Calculated properties

CoMgMnO4 (space group No. 10) by r2SCAN+U -> energy above hull 30 meV/atom, density 4.58 g/cm³